{"formula": "cobalt(II) fluoride", "sg": "Pa3̄, cubic", "xc": "r²SCAN+U", "remark": "without LO-TO splitting", "ω_max(Γ) [cm⁻¹]": 449}
{"formula": "AgPdO2", "sg": "P2/m", "xc": "r²SCAN", "remark": "without LO-TO splitting", "ω_max(Γ) [cm⁻¹]": 620}
{"formula": "ZnAlPS", "sg": "R3m, rhombohedral", "xc": "r²SCAN", "remark": "without LO-TO splitting", "ω_max(Γ) [cm⁻¹]": 456}
{"formula": "thulium niobate", "sg": "C2/c, monoclinic", "xc": "r²SCAN", "remark": "without LO-TO splitting", "ω_max(Γ) [cm⁻¹]": 814}
{"formula": "Sr₅Cr₂N₆", "sg": "C2/c, monoclinic", "xc": "r²SCAN", "remark": "without LO-TO splitting", "ω_max(Γ) [cm⁻¹]": 739}
{"formula": "CaMnP₄O₁₂", "sg": "C2/c, monoclinic", "xc": "r²SCAN+U", "remark": "without LO-TO splitting", "ω_max(Γ) [cm⁻¹]": 1320}
{"formula": "barium monoferrite", "sg": "Cmc2₁, orthorhombic", "xc": "r²SCAN+U", "remark": "without LO-TO splitting", "ω_max(Γ) [cm⁻¹]": 777}
{"formula": "CuRu₂(P₂O₇)₂", "sg": "P1̄, triclinic", "xc": "r²SCAN", "remark": "without LO-TO splitting", "ω_max(Γ) [cm⁻¹]": 1137}
{"formula": "HfRuIrGa", "sg": "F4̄3m, cubic", "xc": "r²SCAN", "remark": "without LO-TO splitting", "ω_max(Γ) [cm⁻¹]": 209}
{"formula": "Gd2V2O7", "sg": "Fd-3m", "xc": "r²SCAN+U", "remark": "has imaginary modes; without LO-TO splitting", "ω_max(Γ) [cm⁻¹]": 725}
{"formula": "KCoO₂", "sg": "I4̄2d, tetragonal", "xc": "r²SCAN+U", "remark": "without LO-TO splitting", "ω_max(Γ) [cm⁻¹]": 714}
{"formula": "Cu2GeO3", "sg": "Cc", "xc": "r²SCAN", "remark": "without LO-TO splitting", "ω_max(Γ) [cm⁻¹]": 785}
{"formula": "sodium hexafluorostannate", "sg": "P4₂/mnm, tetragonal", "xc": "r²SCAN", "remark": "without LO-TO splitting", "ω_max(Γ) [cm⁻¹]": 600}
{"formula": "MnTiWO₆", "sg": "P3̄1c, trigonal", "xc": "r²SCAN+U", "remark": "has imaginary modes; without LO-TO splitting", "ω_max(Γ) [cm⁻¹]": 787}
{"formula": "Zn₃Al₂Te₆", "sg": "R3, rhombohedral", "xc": "r²SCAN+rVV10", "remark": "without LO-TO splitting", "ω_max(Γ) [cm⁻¹]": 318}
{"formula": "Li4SrN2", "sg": "I41/amd", "xc": "r²SCAN", "remark": "without LO-TO splitting", "ω_max(Γ) [cm⁻¹]": 722}
{"formula": "VWSe₂S₂", "sg": "P6̄m2, hexagonal", "xc": "r²SCAN+rVV10", "remark": "without LO-TO splitting", "ω_max(Γ) [cm⁻¹]": 427}
{"formula": "C54 TiGe2", "sg": "Fddd", "xc": "r²SCAN", "remark": "without LO-TO splitting", "ω_max(Γ) [cm⁻¹]": 313}
{"formula": "BiAsSe", "sg": "Pnma", "xc": "r²SCAN+rVV10", "remark": "without LO-TO splitting", "ω_max(Γ) [cm⁻¹]": 251}
{"formula": "BaPdF₄", "sg": "I4/mcm, tetragonal", "xc": "r²SCAN", "remark": "without LO-TO splitting", "ω_max(Γ) [cm⁻¹]": 505}
{"formula": "B2 ErZn", "sg": "Pm3̄m, cubic", "xc": "r²SCAN", "remark": "without LO-TO splitting", "ω_max(Γ) [cm⁻¹]": 138}
{"formula": "Ba₃Y₂ReO₉", "sg": "P3̄m1, trigonal", "xc": "r²SCAN", "remark": "has imaginary modes; without LO-TO splitting", "ω_max(Γ) [cm⁻¹]": 809}
{"formula": "Ag3PO4", "sg": "R3c", "xc": "r²SCAN", "remark": "without LO-TO splitting", "ω_max(Γ) [cm⁻¹]": 1001}
{"formula": "HgAu₂F₈", "sg": "P4/mcc, tetragonal", "xc": "r²SCAN", "remark": "without LO-TO splitting", "ω_max(Γ) [cm⁻¹]": 632}